First-principles data

According to rev-vdW-DF2//r2SCAN+rVV10, the reaction [C2H3O2]* + Ru(EtCp)(NC4H4) → EtCp* + [C2H3O2]Ru(NC4H4)* (Ru(EtCp)(NC4H4) = (ethylcyclopentadienyl)(pyrrolyl)ruthenium) at a full inhibitor layer of acetic acid (bound by AcOH → C2H3O2* + ½ H2; 7.6 per nm²) on bare Ru(0001) slab (1.57 nm² periodic slab model) (remark: not checked against measurements; from a constrained structure, not a true saddle) has a transition-state energy relative to the separated reactants of 7.62 eV and a transition-state energy relative to the adsorbed state of 8.08 eV.
At the HSE06 at r2SCAN's lattice level, the boron interstitial in zinc-blende Si₀.₅Ge₀.₅ (chemically ordered alloy, defect charge +1, point group C_3v) (remark: the structure may be metastable in r2SCAN; further local modes may be missing) shows a B–Si bond length at the defect (64-site supercell, single k-point) of 2.002 angstrom.
According to r2SCAN-D4/SMD//B3LYP-D4, the aqueous Y(OH)F(H₂O)-OY(OH)₂(H₂O) + HF₂⁻ reaction (Y–O cleavage, Y₂O₃ cluster model) (3 additional explicit water molecules, 1 M etchant, pathway in which the metal first binds the incoming group) (remark: this method missed its lab check; no saddle was found, so a constrained structure stands in for it; includes the metal's uptake of water; the metal may hold too few waters; forms with a further bridge, which can be much lower, were left out) has a free energy at 25 °C of the third activated complex (cleavage of the Y-O bond) with the separated reactants taken as zero of -97.2 kJ/mol.
According to r²SCAN, one N atom replacing one O atom in amorphous In-Zn oxide (In:Zn atomic ratio 2:1) (fourfold oxygen site, In–O bonds of 2.13, 2.17, 2.18 and 2.24 Å before substitution, εF at the CBM, ½N₂ and ½O₂ as references) (remark: a learned potential made the glass; not checked against measurements, and a related check on crystals missed; one site in one model; in a larger cell the conduction band may take its electrons) has a formation energy at charge -1 of 4.74 eV.
At the r²SCAN level, a boron–nitrogen defect pair (B_{Ge}–N_{Ge}) in diamond-cubic Ge [Fd-3m] (at the experimental lattice parameters, charge state 0) shows a mean net Bader charge of 3 germanium atoms located 2.9 Å from the center of the defect (algebraically lower of 2 site types there) of 0.10 e, a q_Bader(Ge) at 2.9 Å from the defect centre (mean of 3 atoms, higher-valued of 2 distinct sets there) of 0.50 e, an average Bader charge of 2 Ge atoms 4.0 Å from the defect center of -0.01 e, an average Bader charge of 3 Ge atoms 5.0 Å from the defect center of 0.00 e and an average Bader charge of 3 Ge atoms 5.1 Å from the defect center of -0.02 e.
At the PBE0-D3(BJ)//ωB97X-D3(BJ) level, gaseous Ir(cod) (name: (1,5-cyclooctadiene)iridium) (remark: not checked against measurements) shows a vertical ionization energy of 5.88 eV, an adiabatic ionisation potential (AIP) of 5.79 eV, an electron affinity at the fixed neutral geometry of 0.34 eV, an EA_adiab of 0.42 eV and a negative-ion vertical detachment energy of 0.47 eV.
At the HISS level, platinum substituting for gallium in CuAu-I ordered In₀.₅Ga₀.₅As (overall spin moment 1 μB when the defect charge is 0, 0 μB when it is -1) (remark: such values missed their lab check) shows a classical (Franck-Condon) emission energy for radiative electron capture at charge 0 of 0.19 eV, a vertical photoionization energy for electron emission from charge state -1 of 0.56 eV, a vertical emission energy for recombination of a valence band hole with the defect in charge state -1 of 0.39 eV and a vertical optical ionization energy, hole to the valence band, initial charge state 0 of 0.75 eV.
According to scalar-relativistic PBE0, the Mn–Br pair (neutral atoms, isolated) (state: lowest found, energy reference: free atoms) (remark: not checked against measurements) has an interatomic potential at 2 Å of -2.116 eV.
At the r²SCAN level, interstitial K in α-Si3N4 [P31c] (remark: this charge state isn't settled) shows a nearest-neighbour K–N distance, charge state -1 of 2.44 angstrom.
At the r2SCAN+rVV10 level, one H2O molecule in a-SiCN:H with 21 at.% H (modeled as Si₄₆N₃₂C₂₆H₂₈) (at rest in the deepest energy well of a single cell, centered 2.06 Å from the closest atom of the undisturbed matrix, with a closest contact of 1.80 Å between H and N) (remark: the glass is a bond-switching model; for the intact gas, which may also react with the glass) shows a QTAIM charge of the molecule of -0.04 e, an internuclear distance of the longest bond in the molecule of 1.000 angstrom, a maximum displacement d_max of any glass atom of 0.27 angstrom and a strain energy E_strain of the host glass of 0.05 eV.
According to PBE0-D3(BJ), the gas-phase reaction ZnCl(NHtBu) → ZnCl + NHtBu has a r(Zn-N), leaving ligand, reactant geometry of 1.796 angstrom, a total Wiberg-Mayer bond order to the leaving ligand of 0.58, a compliance-based force constant of the bond that breaks of 300 N/m, a total Bader charge of the departing ligand in the reactant complex of -0.49 e and a vertical bond dissociation energy, electronic energy only of 317 kJ/mol.
According to transition-state theory on rev-vdW-DF2//r2SCAN+rVV10, the reaction HfCp(NMe2)3 → Hf(C5H5)(NMe2)2* + NMe2* (HfCp(NMe2)3 = (cyclopentadienyl)tris(dimethylamido)hafnium) at a full inhibitor layer of ethanethiol (bound by EtSH → C2H5S* + ½ H2; 6.1 per nm²), less one molecule per cell, on bare Cu(111) slab (10 Pa gas pressure, 1.48 nm² cell) (remark: not checked against measurements; a surface atom is drawn up, over an unknown barrier; from a constrained structure, not a true saddle; with estimated vibrations) has a log10[k(250 °C)/s⁻¹] for the adsorbed precursor state reacting of -15.5.
At the PBE0-D3(BJ)//ωB97X-D3(BJ) level, the product complex of the gas-phase ligand exchange NbCl5 + AlH3 → NbHCl4 + AlH2Cl (singlet) (remark: not checked against measurements) shows an enthalpy relative to the separated reactants at 298 K of -173.6 kJ/mol.
At the optB88-vdW//rev-vdW-DF2 level, CHNH2 adsorbed on Pt(111) (remark: the same calculation in rev-vdW-DF2 missed its lab check) shows a formation energy w.r.t. CH₄(g) + NH₃(g) + H₂(g) of 0.56 eV.
According to ωB97M-V//ωB97X-D3(BJ), the unimolecular decomposition of V(O)H₃(g) to VH₃(g) and O(g) (remark: not checked against measurements; unsure, as CCSD(T) disagrees) has a bond strength (BDE, 0 K) of 5.80 eV.
According to PBEsol + SOC + Landauer transport, the Σ3 (33-2)//(-1 -1 14) asymmetric tilt boundary about [1-10] in body-centered cubic tungsten (remark: the same calculation in r2SCAN missed its lab check) has a specific resistance (resistance × area) of 1.53 fΩ m², an average reflection probability R for electrons incident from the (33-2) grain of 54.4 %, an average reflection probability R for electrons incident from the (-1 -1 14) grain of 55.9 % and a Landauer conductance per unit area of 0.3594 ×10¹⁵ S/m².